First-principles data

amorphous InGaZnO4, Zn atom (bonded to 4 O; 2.62 Å from the defect) at an O vacancy holding one H (charge +1; as H on metal; the missing O was bonded to 1 Ga and 3 Zn; nearest metals Zn at 1.8 Å, Zn at 1.9 Å, Zn at 2.6 Å, Ga at 3.0 Å and In at 3.4 Å)
functional: HSE06 on r²SCAN geometries
remark: such values missed their lab check; a learned potential made the glass
quadrupole coupling C_Q of ⁶⁷Zn: -23.6 MHz

HfRuP (space group P-62m), r2SCAN structure
functional: HSE06 + Boltzmann transport with a constant relaxation time
remark: the same calculation in r2SCAN missed its lab check on Hall coefficients for a constant mean free path; a component's sign depends on the scattering that is assumed; so anisotropic that a polycrystal's value can lie far from the mean
ordinary weak-field Hall coefficient at 295 K (negative if electron-like) (field along a): 1.75 ×10⁻¹⁰ m³/C
ordinary weak-field Hall coefficient at 295 K (negative if electron-like) (field along c): 15.0 ×10⁻¹⁰ m³/C
ordinary weak-field Hall coefficient at 295 K (negative if electron-like) (averaged over directions): 6.16 ×10⁻¹⁰ m³/C

the gas-phase abstraction Ir(EtCp)(cod) + OH → Ir(cyclo[C(CH2CH2)CHCHCHCH])(cod) + H2O, cod: 1,5-cyclooctadiene
functional: ωB97M-V//ωB97X-D3(BJ)
Eckart tunneling factor at the highest transition state (100 °C): 1
Eckart tunneling factor at the highest transition state (200 °C): 1
Eckart tunneling factor at the highest transition state (300 °C): 1
Eckart tunneling factor at the highest transition state (400 °C): 1

ruthenium aluminide (RuAl) (space group No. 221), freestanding 0.63-nm-thick (110)-oriented thin film, 3 atomic layers, with 7.9 F atoms/nm² adsorbed in an ordered layer on the top face, 300 K, current along [001]
functional: PBEsol on rescaled r²SCAN geometries
remark: not checked against measurements
ballistic conductance per width (Fermi level shifted by -0.2 eV): 10.9 G₀/nm
ballistic conductance per width (Fermi level shifted by -0.1 eV): 9.35 G₀/nm
ballistic conductance per width (Fermi level shifted by +0.1 eV): 7.46 G₀/nm
ballistic conductance per width (Fermi level shifted by +0.2 eV): 7.08 G₀/nm

SiO2(101) (α-cristobalite, 4.9 Si-H/nm²), reaction Si-H* + MoCl5 → Si-Cl* + MoHCl4, 1.63 nm² cell
functional: r²SCAN+rVV10
length of the new Si-Cl bond in the product: 2.03 Å

borosilicate glass with four B to 15 Si (modelled as Si30B8O72), reaction B-O + HF → B-F + H-O of one molecule with one B-O bond, at one 1.37 Å bond picked for a low transition state, with the attacked B bonded to 3 O, and the leaving O to 1 B and 1 Si at an angle of 124° to the bond, before the molecule comes
functional: r²SCAN+rVV10
remark: the glass is a bond-switching model
Bader charge of the attacked B: 2.43 e
Bader charge of the leaving O: -1.62 e

aluminum (Al) (space group No. 225), under a constant hydrostatic tension of 2 GPa, in tension along [111], other stresses relaxed, stress and strain counted from the hydrostatic state
functional: PBEsol
true tensile stress (at 15% tensile strain): 8.16 GPa

CH2/δ-Ni2Si(100) (Ni-terminated, axes b < a < c)
functional: RPBE//rev-vdW-DF2
remark: the same calculation in rev-vdW-DF2 missed its lab check
formation energy (against CH4(g) and H2(g)): 1.38 eV

scandium-doped wurtzite GaN (50% of cation sites), (0001) film at +1% biaxial strain, one quasi-random Ga24Sc24N48 cell
functional: LDA
remark: not checked against measurements
static permittivity perpendicular to c (at fixed strain): 11.73
static permittivity along c (at fixed strain): 18.52

bixbyite indium oxide, interstitial Au
functional: r²SCAN with HSE06 band edges
remark: a lower state may be missing; spin-orbit coupling matters here, and is left out; less sure for a partly filled d or f shell; an unsure finite-size correction; the carriers may be the host's own; a charge may not be stable; the host's gap may be too narrow
transition level above valence band (+4/+3): 0.42 eV
transition level below conduction band (+4/+3): 2.18 eV

reaction NiCl* → Ni* + Cl* on Al/Ni-terminated NiAl(110) precovered with 7.5 Al(CH3) per nm², 0.94 nm² cell
functional: harmonic transition-state theory on optB88-vdW//rev-vdW-DF2
remark: the same calculation in rev-vdW-DF2 missed its lab check on clean surfaces' barriers; the layer rearranges into a higher form than its reference, and a lower one may exist; an adsorbed state may be short-lived; the barrier may be too high, as the path starts above the reactants' lowest state; may be too fast, as any rise to the separated fragments isn't counted; a reactant or product has no intact minimum
log10 of the forward rate constant in s⁻¹ (200 °C): 5.2
log10 of the forward rate constant in s⁻¹ (300 °C): 6.5
log10 of the forward rate constant in s⁻¹ (400 °C): 7.4

gas-phase reaction GaH2(hmds) → GaH + SiMe3(NHSiMe3), hmds: bis(trimethylsilyl)amido
functional: CCSD(T)//PBE0-D3(BJ)
remark: not checked against measurements
activation enthalpy at 298 K (one step): 239.1 kJ/mol

fluorinated wurtzite ZnO(10-10), with 11.9 F per nm², reaction Zn(hfac)* + F* → Zn vacancy + ZnF(hfac)(g) at a top Zn atom (originally bonded to 4 F and 1 O), 1.34 nm² cell
functional: rev-vdW-DF2//r²SCAN+rVV10
remark: not checked against measurements; the surface is metastable, as it has a lower form
desorption energy of the etch product: 1.85 eV

regular Si-N bond near the interface of Si2N2O on Si(001), 2.2 Å into the amorphous Si2N2O from interface 1, total charge 0, reaction: Si-N + HF → Si-F + H-N
functional: RPBE
remark: one path at one site in one model; the bonds that change differ from those named; may include a change elsewhere in the stack; not checked against measurements
reaction energy (final less initial state): -1.53 eV

non-crystalline TiO2 with 4.1 surface OH groups per square nanometer, HfCl4 adsorbed on a full inhibitor layer of (dimethylamino)trimethylsilane (bound by SiMe3(NMe2) + H* → SiC3H9* + C2H7N; 3.4 per nm²), 1.46 nm² cell
functional: r²SCAN+rVV10
remark: not checked against measurements; it binds more strongly between the inhibitors; one patch of a glass that a learned potential made
molecular adsorption energy (negative if bound): -0.44 eV

wurtzite GaN (space group P63mc), Si on N's site, net spin 1 μB at charge +4 and 0 μB at charge +3, in a metastable form at charge +4
functional: r²SCAN + one-dimensional multiphonon theory with HSE06 coupling
remark: it has rearranged away from the named sites; one charge is never the lowest (negative U); the same atoms are lower as another defect; an unsure charge correction; from an extrapolated curve; other routes probably dominate; such values missed their lab check badly, and real capture can be far faster
direct multiphonon capture cross-section at 300 K (electron capture at charge +4): 3.7e-23 cm²